Computed values

1. wet-chemical oxidation by aqueous HO2⁻ of the Si-Si bond of SiF2-Si on a Si(100)-like edge of a 10-atom Si cage cluster passivated with H, reactants plus 3 explicit H2O, etchant conc. 1 M, multistep oxidative route: ωB97M-V/C-PCM//B3LYP-D4 (remark: this method missed its lab check) G(reactant complex) − G(separated reactants) at 25 °C 22.6 kJ mol⁻¹, Gibbs energy of the addition intermediate at 25 °C measured from the isolated reactants -53.1 kJ mol⁻¹, Gibbs free energy of TS2 (Si–O formation, Si–Si and O–O cleavage, H transfer) relative to the separated reactants at 25 °C -25.7 kJ mol⁻¹, Gibbs energy ΔG of the post-reactive complex relative to the reactants at infinite separation (25 °C) -579.4 kJ mol⁻¹
2. (0001)-oriented α-Al2O3 with a bare surface, band of the rock of CH3 bonded to N (mixed with the antisymmetric deformation of CH3 bonded to N; the highest in wavenumber of 3 such; one mode per cell) at the reacting site after the step SiMe3(NMe2) → SiMe3* + NMe2*, 1.4 nm² per periodic cell: r2SCAN+rVV10 (remark: the product may have lower forms) band composition (share of the assigned motion) 66 %